With ωB97M-V/C-PCM//B3LYP-D4, we obtain for the aqueous Si-Si bond oxidation reaction SiH(SiH3)(OH)-SiH3 + H2O2 (cluster model of silicon) (3 extra explicit waters, c(etchant) = 1 mol/L, oxidation in one step) (remark: this method missed its lab check; the change with temperature is unreliable; a lower path may exist) a log10 of the Eyring rate per bond in s⁻¹ (80 °C, 1 mol/L of etchant) of -5.2.
Calculations on the aqueous cleavage of the Si-O bond of SiF3-OSi(OH)3 (a cluster model of SiO2) by HF2⁻ (3 further explicit waters, etchant at 1 mol/L, associative path) with LC-ωPBE-D3(BJ)/SMD//B3LYP-D4 (remark: this method missed its lab check; the change with temperature is unreliable) yield a log10 of the Eyring rate per bond in s⁻¹ (80 °C, 1 mol/L of etchant) of 8.3.
Calculations on the breaking of the B–F bond in aqueous [BF3-F]⁻ by the OH⁻ ion (3 extra explicit H2O, [etchant] = 1 M, direct route, no adduct) with ωB97M-V/C-PCM//B3LYP-D4 (remark: this method missed its lab check; the change with temperature is unreliable; continuum solvation is poor at so high a charge) yield a log10 of the Eyring rate per bond in s⁻¹ (80 °C, 1 mol/L of etchant) of -17.8.
With PBE0-D3(BJ)/SMD//B3LYP-D4, we obtain for aqueous Ge–Ge hydrolysis of the germanium model cluster GeF3–GeH3 (pure water, 3 explicit water molecules added, via the associative pathway) (remark: this method missed its lab check; the change with temperature is unreliable; ωB97M-V's barriers for Ge and SiGe are far above those from measured etch rates) a log10 of the Eyring rate per bond in s⁻¹ (80 °C, in pure water) of -16.3 and a log10 of the Eyring rate per bond in s⁻¹ (160 °C, in pure water) of -12.6.
With r2SCAN-D4/SMD//B3LYP-D4, we obtain for the HF-aided breaking of the Si-Si bond by H2O under aqueous conditions in silicon modeled as the cluster Si(OH)3-SiH3 (associative pathway, 3 additional explicit waters, etchant concentration 1 mol/L) (remark: this method missed its lab check; the change with temperature is unreliable) a log10 of the Eyring rate per bond in s⁻¹ (80 °C, 1 mol/L of etchant) of -3.2.
With PBE0-D3(BJ)/SMD//B3LYP-D4, we obtain for hydrolytic Si-O cleavage of Si(OH)3-OB(OH)2 (a cluster representing borosilicate glass) by liquid water (pure water, 3 explicit water molecules added, via the associative pathway) (remark: this method missed its lab check; the change with temperature is unreliable) a log10 of the Eyring rate per bond in s⁻¹ (80 °C, in pure water) of 0.6 and a log10 of the Eyring rate per bond in s⁻¹ (160 °C, in pure water) of 1.0.
With ωB97M-V/C-PCM//B3LYP-D4, we obtain for the aqueous cleavage of the In-O bond of In(OH)2(H2O)-OSn(OH)3 (a cluster model of an oxide of In, Ga, Zn or Sn, such as IGZO or ITO) by HF (3 extra explicit H2O, [etchant] = 1 M, incoming ligand coordinates to the metal first) (remark: this method missed its lab check; the change with temperature is unreliable; the metal has fewer neighbors than in many solids, so may react far more easily than its film; the metal may hold too few waters; ωB97M-V's barriers on metals are below measured ones; forms with a further bridge, which can be much lower, were left out) a log10 of the Eyring rate per bond in s⁻¹ (80 °C, 1 mol/L of etchant) of 3.9.
Calculations on aqueous Si-O scission with HF2⁻ as the etching species (Si(OH)3-OSi(OH)3 cluster for SiO2) (associative pathway, 6 additional explicit waters, etchant concentration 1 mol/L) with r2SCAN-D4/SMD//B3LYP-D4 (remark: this method missed its lab check; the change with temperature is unreliable) yield a log10 of the Eyring rate per bond in s⁻¹ (80 °C, 1 mol/L of etchant) of 5.9.